First-principles data

When La2NAs [P4/mmm] is calculated with r²SCAN, the bulk modulus is 87 GPa.
We ran PBEsol on Ni2Al3 [I4/mmm] (-1.2% uniaxial strain along [100]) and found that its volume is 12 Å³/atom.